Computed values

With optB88-vdW//rev-vdW-DF2, we obtain for SiH3CH2CHCH2* → CH2CHCH2* + SiH3* on Si-terminated PtSi(011) (lattice parameters b < a < c) (remark: not checked against measurements) a reaction energy with each species adsorbed separately of -0.43 eV. Calculations on OH adsorbed on Si-terminated tetragonal WSi2(112) with rev-vdW-DF2 yield a total net Bader charge summed over the adsorbate atoms of -0.81 e, a ΔΦ (after minus before adsorption) at one adsorbate per 1.24 nm² of -0.05 eV and a highest-frequency harmonic mode of the adsorbate of 3677 cm⁻¹. Calculations on an O atom (neighbours Ga at 1.85 Å (which has 5 O), In at 2.08 Å (5 O), In at 2.24 Å (6 O), Zn at 2.31 Å (5 O)) in amorphous InGaZnO_x (In/Ga/Zn molar ratio 2/1/2) (defect-free, melt-quenched sample 2, broadened by 1 eV, energy scale aligned to the experimental peak of ZnO) with r2SCAN with half a core hole (remark: not checked against measurements; a learned potential made the glass) yield an O K-edge XANES peak height (absolute cross section, peak 1 of 3) of 0.94 Mb, a X-ray absorption cross-section σ at the 2nd of 3 O K-edge peaks of 0.92 Mb and a photoabsorption cross-section σ at the 3rd of 3 O K-edge peaks of 1.03 Mb. Calculations on CH2* on Al/Rh-terminated RhAl(110) with rev-vdW-DF2 (remark: this method missed its lab check) yield a reaction energy of formation from gaseous CH4 and gaseous H2 of 1.28 eV. With DFT (r2SCAN), we obtain for an In atom (with a share of the trapped electrons; neighbours O at 2.10, 2.16, 2.25 and 2.43 Å; nearest metal In at 2.86 Å; 1.75 Å from the defect) at an O vacancy (charge 0; the missing O was bonded to 3 In; nearest metals In at 1.8 Å, In at 1.8 Å, In at 2.5 Å, In at 3.4 Å and In at 3.7 Å) in amorphous In2O3 (remark: not checked against measurements; a learned potential made the glass; with the core hole its sign may differ) an In 1s XPS binding energy shift (initial-state approximation) referenced to the mean of all In sites in the defect-free film of 0.62 eV and an initial-state contribution to the In 1s binding energy shift, referenced to the same atom with no defect present of 0.51 eV. With r2SCAN-D4//ωB97X-D3(BJ), we obtain for electron-impact cracking of BCl(AsH3) gas to B(AsH3)⁺ + Cl + 2e⁻ (remark: not checked against measurements; the neutral has a lower form) a thermochemical threshold Eth(0 K) of 11.92 eV. With scalar-relativistic r2SCAN, we obtain for an isolated neutral Fe–Cu atom pair (lowest electronic state found, positive when Cu carries the partial positive charge) a μ at 1.2 Å separation of -0.25 D, a μ at 1.3 Å separation of 0.05 D, a μ at 1.4 Å separation of -0.02 D, a μ at 1.5 Å separation of -0.10 D, a μ at 1.6 Å separation of -0.19 D and a μ at 1.8 Å separation of -0.38 D. With RPBE//rev-vdW-DF2, we obtain for decomposition of adsorbed CH2C(O)O to adsorbed CH2 and adsorbed CO2 on the Mo(111) surface (remark: not checked against measurements) a reaction energy with each species adsorbed separately of 0.20 eV. Calculations on the gas-phase dissociation WO(OH)2 → WO(OH) + OH with CCSD(T)//ωB97X-D3(BJ) (remark: not checked against measurements) yield a dissociation energy at 0 K of 5.31 eV. With DFT (r2SCAN), we obtain for a N–H defect pair (N_i–H_i) in m-HfO2 (spin magnetic moments of 1 and 0 μB in charge states -1 and -2, respectively, metastable in charge state -2) (remark: one charge is never the lowest (negative U); the same atoms are lower as another defect; the host also self-traps holes; such values missed their lab check) an emission FWHM at 0 K for hole capture in charge state -2 of 0.50 eV. With r2SCAN-D4/SMD//B3LYP-D4 with 12 explicit outer waters, we obtain for the aqueous equilibrium [Zn(H2O)6]²⁺ + NO2⁻ ⇌ [Zn(NO2)(H2O)4]⁺ + 2 H2O (ligand, in any protonation state: nitrite) (remark: the same calculation in ωB97M-V/SMD missed its lab check; the method's mean absolute error on like measurements is 1.9 log units) a log10 K_assoc at T = 25 °C of 4.1. With PBEsol + non-self-consistent spin-orbit coupling on rescaled r2SCAN geometries, we obtain for a free-standing 0.66 nm thick (100) film of TaP in I41md (4 atomic layers, 300 K, current along [001]) (remark: not checked against measurements) a ballistic electrical conductance per unit transverse length of 1.75 G₀/nm, a ballistic conductance per unit cross-sectional area of 0.205 ×10¹⁵ S/m², a (G_bal/A)/(G_bal/A)_bulk of 10.8 and a σ/σ_bulk in the constant relaxation time approximation with τ = τ_bulk of 9.55.